Calculated properties

- D022 niobium trialuminide, conduction electrons: HSE06+SOC thermopower at room temperature for a doping level of 1e+18 cm⁻³ -6 uV/K, thermopower at room temperature for a doping level of 1e+19 cm⁻³ -6 uV/K, thermopower at room temperature for a doping level of 1e+20 cm⁻³ -6 uV/K, thermopower at room temperature for a doping level of 1e+21 cm⁻³ -14 uV/K